First-principles data

At the DFT (r2SCAN) level, diffusion of the B interstitial or interstitialcy along the Σ3 (112)[1-10] symmetric tilt grain boundary in diamond-cubic Si (charge 0) (remark: not checked against measurements; a filled level lies in the conduction band, so the defect's own charge may not be the cell's) shows a defect formation energy difference ΔE_f (segregated minus in bulk Si, negative if bound) of -1.27 eV.